Simulation summary

the gas-phase reaction Cu(hfac)(vtms) → Cu(hfac) + SiMe3(vinyl) (hfac: hexafluoroacetylacetonato, vtms: vinyltrimethylsilane) was studied in PBE0-D3(BJ), where its shortest Cu-C distance to the leaving ligand in the reactant equals 1.976 Å, its longest Cu-C distance to the leaving ligand in the reactant equals 1.983 Å, its total Wiberg-Mayer bond order to the leaving ligand equals 0.77, its Bader charge on the leaving ligand in the reactant equals -0.01 e and its electronic dissociation energy to unrelaxed fragments equals 220 kJ/mol.